Q: What does HSE06 hybrid DFT give for the As_{Si}–Vac_{Si} pair in quartz (silicon dioxide) (P3_221, trigonal) (charge 0, spin 1/2, about C1 symmetry, nucleus: Si with 4 O at 1.60 to 1.62 Å, 3.6 Å from the atom with the most spin) (remark: the isotropic part lacks core polarization)?
A: The ²⁹Si a_iso is -0.17 MHz and the ²⁹Si dipolar hyperfine coupling T (A∥ = a_iso + 2T) is -0.29 MHz.

Task: estimate the r2SCAN+rVV10 result for a free-standing (-101) film of 8 cation layers cut from monoclinic (P21/c) ZrO2 (with 3 NH3 taken up on each face per 35 Å² cell) (remark: not checked against measurements; some molecules are loosely bound and turn easily; sensitive to the arrangement of H).
Answer: mean Bader charge of the cations in cation layer 1 from the higher-vacuum-level face 2.64 e, mean Bader charge of the cations in cation layer 2 from the higher-vacuum-level face 2.68 e, mean Bader charge of the cations in cation layer 3 from the higher-vacuum-level face 2.67 e, mean Bader charge of the cations in cation layer 4 from the higher-vacuum-level face 2.67 e, mean Bader charge of the cations in cation layer 5 from the higher-vacuum-level face 2.67 e and mean Bader charge of the cations in cation layer 6 from the higher-vacuum-level face 2.67 e

Q: What does scalar-relativistic Hartree-Fock give for an isolated system of one neutral helium atom and one neutral rubidium atom (lowest potential curve found, separated-atom asymptote set to zero) (remark: not checked against measurements)?
A: The E_int at R = 2.2 Å is 0.540 eV, the E_int at R = 2.4 Å is 0.323 eV, the E_int at R = 2.6 Å is 0.214 eV, the E_int at R = 2.8 Å is 0.155 eV, the E_int at R = 3 Å is 0.120 eV and the E_int at R = 3.25 Å is 0.090 eV.

Q: What does harmonic transition-state theory on rev-vdW-DF2 give for the reaction cyclo[CH2CHCHCHCH2CHCHCH]* → cyclo[CH2CHCHCHCHCHCHCH]* + H* on Al-terminated θ-CuAl2(001) (remark: this method missed its lab check on barriers)?
A: The log10 of the rate constant of the forward reaction in s⁻¹ at 200 °C is 3.0, the log10 of the rate constant of the forward reaction in s⁻¹ at 300 °C is 4.9, the log10 of the rate constant of the forward reaction in s⁻¹ at 400 °C is 6.2 and the log10 of the backward rate constant in site⁻¹ s⁻¹ at 300 °C and unit coverages is 6.9.

Task: estimate the DFT (PBEsol) result for ZrO2:La,Al (P21/c monoclinic), La on 6.25% and Al on 6.25% of cation sites, compensating vacancies on 3.12% of O sites (stress-free, Zr28La2Al2O62 SQS supercell, one configuration) (remark: not checked against measurements; the polar phase is strongly distorted).
Answer: energy above the polar orthorhombic phase (Pca2_1) -28.5 meV per formula unit

Task: estimate the ωB97M-V//r2SCAN+rVV10 result for NMe3 adsorbed on hydroxylated α-Al2O3(0001), with 15.3 bridging OH per nm² (molecularly adsorbed at 0.73 per nm²) (remark: not checked against measurements).
Answer: binding energy to the surface (negative if bound) -0.66 eV

Q: What does r2SCAN meta-GGA give for Mg3Ir (P6_3cm, hexagonal) (r2SCAN-relaxed structure)?
A: The specific Sharvin conductance, (0001) plane is 0.418 ×10¹⁵ S/m², the specific Sharvin conductance, (10-10) plane is 0.409 ×10¹⁵ S/m², the specific Sharvin conductance, (11-20) plane is 0.412 ×10¹⁵ S/m² and the specific Sharvin conductance, (10-11) plane is 0.454 ×10¹⁵ S/m².

Task: estimate the transition-state theory on r2SCAN+rVV10 (no better than guessing on published processes) result for the initial uptake of MoCl5 after the inhibitor aniline (100 Pa; a layer with a one-molecule gap in each cell wherever it stays) on clean TiN(100) vs. a-SiO2 with 4.1 OH/nm² (precursor pressure at the surface 10 Pa) (remark: this method missed its lab check on sticking probabilities; first steps on ideal surfaces, not a film's selectivity; one patch of a glass that a learned potential made; the slab has a lower form; this approach missed its lab check on selectivity; uptake on SiO2 may be too low; uptake on TiN(100) is rough).
Answer: lg of the uptake rate on TiN(100) relative to that on SiO2, at 250 °C 1.0, lg of the uptake rate on TiN(100) relative to that on SiO2, at 400 °C 1.8 and lg of the uptake rate on TiN(100) relative to that on SiO2, at 550 °C 2.2

Task: estimate the DD-PBE0 on HSE06 geometries result for O_{i} in ordered Hf0.5Zr0.5O2 (Pc, monoclinic) (polar orthorhombic phase, Hf and Zr in alternate (001) planes, charge +1, spin 1/2, about C1 symmetry, nucleus: O with 2 Zr at 2.13 to 2.32 Å and 2 Hf at 2.15 to 2.23 Å, 2.57 Å from the atom with the most spin) (remark: this charge is never the stable one).
Answer: isotropic ¹⁷O HFCC -3.55 MHz, electron–nuclear dipolar coupling constant T for ¹⁷O (A∥ = A_iso + 2T) -2.75 MHz, C_Q(¹⁷O) -1.17 MHz and Voronoi spin population of the atom 0.014 electrons

Task: estimate the harmonic transition-state theory on r2SCAN+rVV10//rev-vdW-DF2 result for the reaction Ru(acac)3* → Ru(acac)2* + acac* on Ru(0001) precovered with 0.6 acac per nm² (1.59 nm² cell, acac: acetylacetonate) (remark: the same calculation in rev-vdW-DF2 missed its lab check on clean surfaces' barriers; the barrier may be too high, as the path starts above the reactants' lowest state; any barrier to entering the layer is left out; DFT didn't follow the whole path; may be too fast, as any rise to the separated fragments isn't counted).
Answer: log₁₀ of the reaction probability per gas-surface collision at 300 °C, without blocking by the layer 0.0

Q: What does rev-vdW-DF2 give for CsCl-type RuSi (Pm-3m)?
A: The volume is 13 Å³ per atom.

Q: What does r2SCAN meta-GGA give for the O_{C}–H_{i} pair in 4H-carborundum (ground-state structure at each charge state q) (remark: the pair may not be bound; one charge would lose its carrier to a band; not checked against measurements)?
A: The charge-state transition level (+/3+) referenced to the VBM is -0.04 eV, the pressure coefficient of the (+3/+1) charge transition level with respect to the valence band edge is 6 meV/GPa and the ∂(E_CBM − ε(+3/+1))/∂P is -4 meV/GPa.

Q: What does r2SCAN + defect scattering theory give for Zr_{Al} in scandium trialuminide (Pm-3m, cubic) (remark: not checked against measurements)?
A: The specific residual resistivity (dilute limit) is 32.2 μΩ cm per at.%.

Q: What does scalar-relativistic PBE0 give for an isolated system of one neutral helium atom and one neutral xenon atom (lowest electronic state found, classical scattering, repulsive part of the potential, vs. center-of-mass energy) (remark: the same calculation in r2SCAN missed its lab check on noble gases' repulsion below 80 eV)?
A: The cross section for momentum transfer at an energy of 100 eV is 2.05 Å², the cross section for momentum transfer at an energy of 300 eV is 1.00 Å², the cross section for momentum transfer at an energy of 1000 eV is 0.388 Å² and the cross section for momentum transfer at an energy of 3000 eV is 0.144 Å².

Task: estimate the r2SCAN+rVV10 result for phenol adsorbed on Ir(111), with a quarter layer of O in fcc hollows (2×2) (molecularly adsorbed at 0.98 per nm²) (remark: a bond of the surface opens).
Answer: slab deformation energy 2.44 eV, adsorbate deformation energy 4.04 eV, interaction energy between the distorted adsorbate and distorted surface -8.51 eV and change in nonlocal dispersion energy on adsorption -0.82 eV

Q: What does r2SCAN ΔSCF on r2SCAN+rVV10 geometries give for an N atom (bonded to H and 2 C, and to Si of the surface; donating an H bond to N) of intact adsorbed HNMe2 on bare β-Si3N4(0001) (coverage 0.67 per nm²) (remark: its lab check passed, but had no case like this; the surface is metastable, as it has a lower form)?
A: The N 1s BE (vs. E_vac of the adsorbate-free surface, one-point calibration to experiment) is 406.26 eV, the ΔBE(N 1s) vs. the substrate peak is 3.62 eV, the initial-state contribution to the N 1s core-level shift relative to the substrate peak is 2.96 eV and the N 1s final-state shift vs. the substrate line is 0.66 eV.